Simulation summary

YCuAs2 (P4/nmm), Ga substituting for As (4-fold site), 1 in 16; r2SCAN meta-GGA (remark: doubtful: it includes the strain energy of another functional's geometry); substitution energy 1.59 eV
niobium tungsten oxide (NbWO4) (No. 65), neutral W monovacancy (V_W), 24-atom supercell, referenced to the pure elements; PET-OMAD-S (machine-learned potential); energy of formation 1.14 eV
magnesium aluminium oxide (MgAl2O4) (No. 141), Na-on-Mg substitution (Na_Mg), substituted fraction x = 1/4; DFT (PBE); lattice parameter along the a axis 5.816 Å; c 8.233 Å; average nearest-neighbor distance at the 4-coordinate dopant site 2.102 Å; relative change in volume per atom 2.291 %
1T-hafnium(IV) selenide (No. 164), nanosheet, 2 monolayers; PBE+D3(BJ); EA 5.02 eV